First-principles data

Ag2AlSbS4 (P1)
functional: DFT-r2SCAN
shear elastic modulus: 13.6 GPa
elastic modulus (E): 37.0 GPa
Poisson's ratio: 0.36
mass density: 4.48 g/cm3
bulk modulus B: 39.7 GPa
Ranganathan–Ostoja-Starzewski anisotropy index: 1.9

Ca2Au4ZnGa3 (P-4m2)
functional: DFT-r2SCAN
shear elastic modulus: 18.6 GPa
elastic modulus (E): 51.9 GPa
Poisson's ratio: 0.40
mass density: 9.39 g/cm3
bulk modulus B: 81.8 GPa
Ranganathan–Ostoja-Starzewski anisotropy index: 0.32

La3Ga (Pm-3m)
functional: DFT-r2SCAN
shear elastic modulus: 16.8 GPa
elastic modulus (E): 44.4 GPa
Poisson's ratio: 0.32
mass density: 6.73 g/cm3
bulk modulus B: 41.2 GPa
Ranganathan–Ostoja-Starzewski anisotropy index: 0.48

Ta4MoSe9S (R3m)
functional: r2SCAN+rVV10
shear elastic modulus: 29.5 GPa
elastic modulus (E): 73.6 GPa
Poisson's ratio: 0.25
mass density: 7.98 g/cm3
bulk modulus B: 37.5 GPa
Ranganathan–Ostoja-Starzewski anisotropy index: 4.7

Y4TiSi2O9F6 (Cmcm)
functional: DFT-r2SCAN
shear elastic modulus: 61.7 GPa
elastic modulus (E): 161 GPa
Poisson's ratio: 0.30
mass density: 4.29 g/cm3
bulk modulus B: 137 GPa
Ranganathan–Ostoja-Starzewski anisotropy index: 0.76

Hf2Zr3In3 (Immm)
functional: DFT-r2SCAN
shear elastic modulus: 46.7 GPa
elastic modulus (E): 122 GPa
Poisson's ratio: 0.31
mass density: 9.17 g/cm3
bulk modulus B: 105 GPa
Ranganathan–Ostoja-Starzewski anisotropy index: 1.6

AuSiTe (Pnma)
functional: r2SCAN+rVV10
shear elastic modulus: 13.8 GPa
elastic modulus (E): 36.9 GPa
Poisson's ratio: 0.34
mass density: 7.53 g/cm3
bulk modulus B: 37.4 GPa
Ranganathan–Ostoja-Starzewski anisotropy index: 3.2

W3O8 (Pbam)
functional: r2SCAN+U
shear elastic modulus: 91.4 GPa
elastic modulus (E): 237 GPa
Poisson's ratio: 0.30
mass density: 8.07 g/cm3
bulk modulus B: 182 GPa
Ranganathan–Ostoja-Starzewski anisotropy index: 3.0

La3YIn2 (Pmc21)
functional: DFT-r2SCAN
shear elastic modulus: 20.3 GPa
elastic modulus (E): 52.5 GPa
Poisson's ratio: 0.29
mass density: 6.39 g/cm3
bulk modulus B: 42.4 GPa
Ranganathan–Ostoja-Starzewski anisotropy index: 1.1

ZrNiSi3 (Cmmm)
functional: DFT-r2SCAN
shear elastic modulus: 100 GPa
elastic modulus (E): 248 GPa
Poisson's ratio: 0.24
mass density: 5.20 g/cm3
bulk modulus B: 154 GPa
Ranganathan–Ostoja-Starzewski anisotropy index: 0.15

palladium sulfide (PdS) (P42/mmc)
functional: DFT-r2SCAN
shear elastic modulus: 21.2 GPa
elastic modulus (E): 59.7 GPa
Poisson's ratio: 0.41
mass density: 6.10 g/cm3
bulk modulus B: 103 GPa
Ranganathan–Ostoja-Starzewski anisotropy index: 4.4
lab value: PdS (B34, P42/m): density 6.6 g/cm³

YMg2Zn9 (R-3m)
functional: DFT-r2SCAN
shear elastic modulus: 45.3 GPa
elastic modulus (E): 115 GPa
Poisson's ratio: 0.27
mass density: 6.17 g/cm3
bulk modulus B: 82.8 GPa
Ranganathan–Ostoja-Starzewski anisotropy index: 0.62

Sr2RhAuIn4 (Amm2)
functional: DFT-r2SCAN
shear elastic modulus: 26.1 GPa
elastic modulus (E): 67.2 GPa
Poisson's ratio: 0.29
mass density: 7.76 g/cm3
bulk modulus B: 50.0 GPa
Ranganathan–Ostoja-Starzewski anisotropy index: 0.85

Nb5Mn (P4/mmm)
functional: DFT-r2SCAN
shear elastic modulus: 26.7 GPa
elastic modulus (E): 75.4 GPa
Poisson's ratio: 0.41
mass density: 8.35 g/cm3
bulk modulus B: 144 GPa
Ranganathan–Ostoja-Starzewski anisotropy index: 1.2

AgCu3Cr8Se16 (R3m)
functional: DFT-r2SCAN
shear elastic modulus: 26.4 GPa
elastic modulus (E): 71.2 GPa
Poisson's ratio: 0.35
mass density: 5.75 g/cm3
bulk modulus B: 77.9 GPa
Ranganathan–Ostoja-Starzewski anisotropy index: 0.02

La2FeRhGe4 (Amm2)
functional: DFT-r2SCAN
shear elastic modulus: 45.2 GPa
elastic modulus (E): 117 GPa
Poisson's ratio: 0.29
mass density: 7.39 g/cm3
bulk modulus B: 93.8 GPa
Ranganathan–Ostoja-Starzewski anisotropy index: 0.21